Relaxed structures from a DFT study of the aqueous oxidation of the Si-Ge bond of SiF3-Ge(SiH3)3 (a cluster model of SiGe) by H2O2; 3 further explicit waters, multistep oxidation

They can include metastable forms and fragments. Learned potentials proposed many of the starting structures.

The reactants' complex (3 F, 1 Ge, 17 H, 5 O and 4 Si atoms, singlet), relaxed in B3LYP-D4 in a continuum of water:
30
pbc="F F F"
F -1.147 -1.6 0.318
Si 0.398 -1.52 0.765
F 0.414 -1.256 2.35
F 0.806 -3.09 0.709
Ge 1.947 -0.359 -0.598
Si 2.783 1.521 0.62
Si 3.683 -1.956 -1.018
Si 0.886 0.206 -2.67
O -0.918 1.887 0.194
O -0.385 1.001 1.193
O -2.394 0.835 2.906
O -2.681 0.28 -1.143
O -4.33 0.212 1.095
H 4.189 1.757 0.201
H 2.765 1.23 2.075
H 1.99 2.74 0.335
H 4.755 -1.311 -1.819
H 4.261 -2.442 0.261
H 3.144 -3.114 -1.776
H 0.284 1.559 -2.611
H -0.166 -0.793 -2.984
H 1.915 0.176 -3.741
H -1.528 1.306 -0.329
H -1.114 0.975 1.885
H -2.638 1.678 3.318
H -3.148 0.61 2.301
H -2.278 -0.595 -1.265
H -2.989 0.552 -2.022
H -4.679 -0.687 1.199
H -3.823 0.195 0.252

The products' complex (3 F, 1 Ge, 17 H, 5 O and 4 Si atoms, singlet), relaxed in B3LYP-D4 in a continuum of water:
30
pbc="F F F"
F -0.02 0.854 3.449
Si -0.154 -0.112 2.129
F 1.414 -0.681 2.397
F -1.755 0.471 1.913
Ge -0.795 1.292 -0.653
Si -1.698 3.257 0.387
Si 0.703 1.765 -2.471
Si -2.417 -0.388 -1.217
O 0.307 0.504 0.642
O -0.725 -1.68 2.285
O 2.592 0.049 -0.208
O 2.733 -2.436 -0.34
O 0.363 -3.414 0.436
H -0.878 3.574 1.583
H -3.109 3.039 0.79
H -1.643 4.405 -0.555
H -0.096 2.471 -3.506
H 1.253 0.516 -3.055
H 1.817 2.643 -2.034
H -2.693 -0.347 -2.677
H -1.856 -1.718 -0.869
H -3.689 -0.177 -0.483
H 1.638 0.255 0.212
H 1.845 -2.812 -0.074
H 3.273 0.375 0.407
H 2.682 -1.006 -0.277
H -1.688 -1.758 2.212
H 2.893 -2.743 -1.246
H -0.267 -3.377 -0.3
H -0.027 -2.822 1.124

The products' complex (3 F, 1 Ge, 17 H, 5 O and 4 Si atoms, singlet), relaxed in B3LYP-D4 in a continuum of water:
30
pbc="F F F"
F 2.951 -0.335 0.896
Si 1.625 0.509 1.145
F 1.696 1.006 2.656
F 1.785 1.824 0.264
Ge -1.526 -0.3 1.079
Si -2.424 -1.481 -0.808
Si -2.107 2.035 1.181
Si -1.718 -1.438 3.184
O 0.343 -0.341 0.826
O 1.062 -2.481 -1.107
O -0.374 1.68 -1.71
O 1.409 -0.248 -2.678
O 3.972 0.555 -1.883
H -2.173 -2.936 -0.683
H -1.844 -0.963 -2.069
H -3.889 -1.232 -0.79
H -0.85 2.819 1.283
H -2.924 2.266 2.399
H -2.881 2.451 -0.012
H -0.984 -0.669 4.22
H -3.152 -1.538 3.558
H -1.133 -2.798 3.068
H 0.787 0.445 -2.365
H 0.836 -2.066 -0.259
H 0.151 2.408 -1.343
H 4.176 0.082 -1.06
H 1.174 -1.704 -1.708
H -0.956 2.101 -2.361
H 4.666 0.279 -2.501
H 2.304 0.07 -2.423

An intermediate (3 F, 1 Ge, 17 H, 5 O and 4 Si atoms, singlet), relaxed in B3LYP-D4 in a continuum of water:
30
pbc="F F F"
F -2.009 -2.574 0.299
Si -1.626 -1.276 -0.721
F -2.094 -2.116 -2.046
F -2.909 -0.418 -0.127
Ge 0.629 -1.257 0.131
Si 0.696 -0.2 2.272
Si 2.223 -0.319 -1.378
Si 1.229 -3.544 0.508
O -2.122 0.631 -2.644
O -1.103 0.127 -1.719
O -2.532 1.984 1.327
O -0.823 2.41 -0.537
O 1.467 3.292 0.249
H -0.385 -0.749 3.134
H 0.509 1.27 2.174
H 2 -0.458 2.939
H 1.986 1.125 -1.627
H 2.15 -1.033 -2.681
H 3.605 -0.476 -0.848
H 2.694 -3.676 0.736
H 0.527 -4.087 1.701
H 0.872 -4.384 -0.667
H -1.774 0.321 -3.498
H -0.8 1.498 -0.989
H -2.156 1.86 2.213
H -2.822 1.095 1.044
H 0.105 2.693 -0.216
H -1.455 2.307 0.266
H 2.168 3.061 -0.383
H 1.749 2.893 1.088
